compound, case, functional, remark, transition level above valence band of 4H-SiC (0/-1) [eV]
a C dangling bond (backed by three Si) near the interface of SiO2 on the polar faces of 4H-SiC (model 3), "0.9 Å into the 4H-SiC from interface 2, the C face, (000-1), of 4H-SiC against SiO2", HISS, one site in one model; the same calculation in HSE06 failed its lab check, 2.16